Calculated properties

DFT (r2SCAN) gives TaNb2ReS8 [Imm2] an electronic density of states near the Fermi level (within about 0.4 eV) of 0.379 states/eV per atom.

hybrid DFT (HSE06) predicts that a neutral tin vacancy (10-fold site) in Ni3Sn4 [#166] (28-atom supercell) has an electronic density of states near the Fermi level (within about 0.4 eV) of 0.339 states/eV per atom.

r²SCAN+rVV10 predicts that V substituting for Mo in Ta3W2Mo [P3m1] (1 in 6) has an electronic density of states near the Fermi level (within about 0.4 eV) of 0.755 states/eV per atom.

DFT (PBEsol) predicts that a hafnium dopant on a tantalum site in TaRh [#129] (1 out of 16) has an electronic density of states near the Fermi level (within about 0.4 eV) of 0.856 states/eV per atom.

BEEF-vdW predicts that LaPd4P2 [#136] has an electronic density of states near the Fermi level (within about 0.4 eV) of 0.630 states/eV per atom.

hybrid DFT (HSE06) predicts that Nb2Mo2WAl [Cm] has an electronic density of states near the Fermi level (within about 0.4 eV) of 0.584 states/eV per atom and a mixing energy relative to Mo4WAl and Nb4WAl in the C2/m structure of -6.376 meV per atom.

DFT (PBEsol) gives CoGaSn [F-43m] an electronic density of states near the Fermi level (within about 0.4 eV) of 0.698 states/eV per atom.

r²SCAN-L gives Y4InS2 [P21/m] an electronic density of states near the Fermi level (within about 0.4 eV) of 0.623 states/eV per atom.

DFT (r2SCAN) gives NaIn3 [Pm-3m] (remark: doubtful) an electronic density of states near the Fermi level (within about 0.4 eV) of 0.374 states/eV per atom.

SCAN+rVV10 gives In substituting for Ti in C15 TiCo2 [Fd-3m] (1 in 8) an electronic density of states near the Fermi level (within about 0.4 eV) of 1.309 states/eV per atom.

DFT (r2SCAN) gives Al substituting for Ni in LaRhNiSi2 [I-4m2] (1 in 5) an electronic density of states near the Fermi level (within about 0.4 eV) of 0.660 states/eV per atom.

WC gives neutral antisite ruthenium on the titanium sublattice (site 1 of 4) in Ti4RuNi3Si4 [#6] (24-atom supercell) an electronic density of states near the Fermi level (within about 0.4 eV) of 0.679 states/eV per atom.

hybrid DFT (HSE06) predicts that P substituting for S in V2CS [R-3m] (1 in 7) has an electronic density of states near the Fermi level (within about 0.4 eV) of 0.459 states/eV per atom.

DFT (r2SCAN) gives RuBiO4 [#63] an electronic density of states near the Fermi level (within about 0.4 eV) of 0.393 states/eV per atom, a spin polarisation near the Fermi level of 40.77 % and a max. atomic spin moment ms of 0.667 μB.

HSEsol predicts that a neutral sulfur vacancy (site 3 of 6) in SnPtS3Te [#8] (24-atom supercell) has an electronic density of states near the Fermi level (within about 0.4 eV) of 0.077 states/eV per atom.

DFT (r2SCAN) predicts that Mg3Tl4Al2 [#12] has an electronic density of states near the Fermi level (within about 0.4 eV) of 0.369 states/eV per atom.